DFT results

We ran SCAN+rVV10 on ordered Hf0.5Zr0.5Se5 (space group Amm2) and found that its ZrSe5–HfSe5 mixing energy (Cmcm endmembers as reference) is 0.207 meV atom⁻¹.